| compound | space group | functional | bulk modulus [GPa] | observed |
|---|---|---|---|---|
| Cd3Hg2Se2Te3 | Cm | PET-MAD-S 1.6 (machine-learned potential) | 41 | - |
| Mg$_{2}$SiO$_{4}$ | P$\bar{3}$m1 | PBEsol0 | 129 | Mg2SiO4 (forsterite, Pnma): bulk modulus 130 GPa |
| Cu$_{4}$SiGeTe$_{6}$ | Cm | r2SCAN | 57 | - |
| Ti10Ga6C | P-31m | SevenNet-l3i5 (machine-learned potential) | 108 | - |
| MoSnIn$_{2}$O$_{8}$ | Cmmm | PET-MAD-S 1.6 (machine-learned potential) | 182 | - |
| Al$_{3}$Pd$_{7}$ | C2/m | MEAM (force field) | 171 | - |
| Hg$_{5}$CdS$_{2}$Se$_{2}$Te$_{2}$ | C2 | Stillinger-Weber (force field) | 51 | - |
| NbZr$_{2}$Sb | P4/mmm | PET-OMat-S (machine-learned potential) | 115 | - |
| TaRb$_{3}$S$_{2}$Se$_{2}$ | Fmm2 | MACE-MPA-0 (machine-learned potential) | 15 | - |
| BaBi2 | I41/amd | r2SCAN | 39 | - |
| HfNi5 | F-43m | PET-OMat-S (machine-learned potential) | 193 | - |
| InHg$_{2}$Se | C2/m | PBEsol | 13 | - |
| Nb$_{3}$TaAs$_{2}$P$_{2}$ | C2 | SevenNet-l3i5 (machine-learned potential) | 175 | - |
| Cd4HgSeTe4 | Imm2 | HSE06 | 41 | - |
| Y6AsPSb4 | Cmmm | PBEsol | 71 | - |
| RuPdAs | F-43m | HSE06 | 204 | - |